AlMo<sub>3</sub> in Fm-3m by PBEsol (remark: without LO-TO splitting) -> highest zone-center phonon frequency 331 cm-1
RbZnInCl<sub>6</sub> in P312 by PBEsol (remark: without LO-TO splitting) -> highest zone-center phonon frequency 273 cm-1
TaRu<sub>4</sub>Al<sub>3</sub> in P4/mmm by PBEsol (remark: without LO-TO splitting) -> highest zone-center phonon frequency 352 cm-1
C<sub>10</sub>H<sub>7</sub>Sb<sub>3</sub> in P-1 by rVV10 (remark: without LO-TO splitting) -> highest zone-center phonon frequency 3089 cm-1
C<sub>10</sub>H<sub>6</sub>B<sub>2</sub>F<sub>4</sub>N<sub>4</sub> in C2/m, external pressure of 6 GPa by HSE06+D3(BJ) (remark: without LO-TO splitting) -> highest zone-center phonon frequency 3548 cm-1
In2Ga3N4Sb in R3m by PET-OMat-S (machine-learned potential) (remark: without LO-TO splitting) -> highest zone-center phonon frequency 646 cm-1
Co3PtSe4S4 in C2/m by rVV10 (remark: without LO-TO splitting) -> highest zone-center phonon frequency 321 cm-1
SrN<sub>6</sub> in P2<sub>1</sub>/m by PBEsol (remark: without LO-TO splitting) -> highest zone-center phonon frequency 2279 cm-1
Fe5Co2Pd in R3m by MACE-MPA-0 (machine-learned potential) (remark: without LO-TO splitting) -> highest zone-center phonon frequency 250 cm-1
TaPt<sub>6</sub>Sn in P4/mmm by HSE06 (remark: without LO-TO splitting) -> highest zone-center phonon frequency 177 cm-1
Pt<sub>2</sub>Al<sub>3</sub> in P-3m1 by MEAM (force field) (remark: without LO-TO splitting) -> highest zone-center phonon frequency 457 cm-1
CoPb<sub>2</sub> in C2/m by PBEsol (remark: without LO-TO splitting) -> highest zone-center phonon frequency 191 cm-1
WCu<sub>3</sub>Ni<sub>4</sub> in I4/mmm by EAM (force field) (remark: without LO-TO splitting) -> highest zone-center phonon frequency 301 cm-1
ZrZnPbAl in Pmmm by PET-OMat-S (machine-learned potential) (remark: without LO-TO splitting) -> highest zone-center phonon frequency 259 cm-1
Nb<sub>8</sub>Pt in Fmmm by GFN1-xTB (tight binding) (remark: without LO-TO splitting) -> highest zone-center phonon frequency 174 cm-1
Mo4Co2NiPt in Pmm2 by PBEsol (remark: without LO-TO splitting) -> highest zone-center phonon frequency 268 cm-1